Simulation summary

WTeMo2O12 (P4) / PBE0 (remark: doubtful: it includes the strain energy of another functional's geometry) / energy of mixing from WMoO6 and TeMoO6 in the P4cc structure 12.31 meV/atom